With r2SCAN, we obtain for a neutral aluminum vacancy in Y3AlC3 in Pnma (remark: unsure) a change in total supercell magnetisation on introducing a vacancy of 0.00 μB.

Calculations on a neutral selenium vacancy in Hg3CdSe4 in Pmn2_1 with r2SCAN+rVV10 yield a change in total supercell magnetisation on introducing a vacancy of 0.00 μB.

Calculations on a neutral selenium vacancy in PtAuSe4 in P2/m with r2SCAN+D4 yield a change in total supercell magnetisation on introducing a vacancy of 0.00 μB.

With r2SCAN, we obtain for a neutral O vacancy in Hf2O(AsO4)2 in Cmce a change in total supercell magnetisation on introducing a vacancy of 0.00 μB.

Calculations on a neutral silver vacancy in AgIn3Se5 in C222_1 with r2SCAN+rVV10 yield a change in total supercell magnetisation on introducing a vacancy of 0.00 μB.

With r2SCAN, we obtain for a neutral scandium vacancy in Sc4TeS5 in C2 a change in total supercell magnetisation on introducing a vacancy of 0.00 μB.

With r2SCAN, we obtain for a neutral silver vacancy in RbAgCuTaS4 in Ama2 a change in total supercell magnetisation on introducing a vacancy of 0.00 μB.

Calculations on a neutral nitrogen vacancy in Sr2PaN3 in Fddd with r2SCAN+rVV10 yield a change in total supercell magnetisation on introducing a vacancy of 0.00 μB.